Computed values

Task: estimate the LDA result for HfN2W [P-6, no. 174] (under biaxial strain of -0.8% in the (10-10) plane).
Answer: density of states within about 0.4 eV of the Fermi level 0.152 states/eV per atom, energy relative to the unstrained cell 2.821 meV/atom and mean in-plane stress, positive in tension -5.170 GPa

Task: estimate the r2SCAN result for Nb5Se4 [I4/m, no. 87] (uniaxial [100] strain of +1.5%).
Answer: density of states within about 0.2 eV of the Fermi level 0.500 states/eV per atom, energy relative to the unstrained cell 1.015 meV/atom and uniaxial stress, positive in tension 1.249 GPa

Q: What does PBEsol give for Cd3S2Se [R3m, no. 160]?
A: The elastic Debye temperature is 203.4 K.

Q: What does TASK give for B5AlN4P2 [R3] (+0.5% biaxial strain in the (0001) plane)?
A: The mean electron mass is 0.65 electron masses.

Q: What does rSCAN give for Al3NiRh [P3m1]?
A: The volume is 14 Å³ per atom.

Task: estimate the PET-OMat-S (machine-learned potential) result for Zr3Si5C8 [P3m1].
Answer: volume 13 Å³ per atom

Q: What does r2SCAN give for CrB-type YCo [Cmcm]?
A: The density of states within about 0.2 eV of the Fermi level is 0.964 states/eV per atom and the mean Fermi velocity is 1.821 10⁵ m/s.

Q: What does PBEsol give for Y3NiIn5 [P-62m] (remark: without LO-TO splitting)?
A: The top optical phonon is 174 cm⁻¹.

Q: What does PET-OMat-S (machine-learned potential) give for Co4Ir2MoTa [Cmmm, no. 65]?
A: The bulk modulus is 255 GPa.

Q: What does r2SCAN give for MgHg3STe3 [Amm2]?
A: The calculated band gap is 0.0 eV.

Q: What does r2SCAN0 give for CaClCs2I3 [Immm, no. 71]?
A: The calculated band gap is 6.1 eV.

Q: What does r2SCAN give for Pb5GeSe3S3 [P4/mmm]?
A: The hole mass (harmonic mean over directions) is 0.127 m_e, the shear modulus (Hill average) is 29.57 GPa, the Young's modulus (Hill average) is 75.09 GPa, the elastic constant C11 is 97.08 GPa and the elastic constant C12 is 55.20 GPa.

Q: What does HSE06 give for BaSr2AlO4F [I4/mcm] (-0.8% biaxial strain in the (110) plane)?
A: The calculated band gap is 6.2 eV.

Q: What does HSE06 give for C4Si [R3m, no. 160] (uniaxial [0001] strain of -1.2%)?
A: The calculated smallest direct gap is 4.464 eV.

Q: What does TPSS give for ordered AlSb0.5P0.5 [I-42d, no. 122]?
A: The volume is 26 Å³ per atom.

Q: What does r2SCAN give for Ga2LaZn4 [Cmmm, no. 65] (at 5 gigapascals)?
A: The lattice constant a is 4.161 Å, the lattice constant b is 13.86 Å, the lattice constant c is 4.132 Å, the density is 7.524 g/cm³ and the mean distance to the nearest neighbour is 2.591 Å.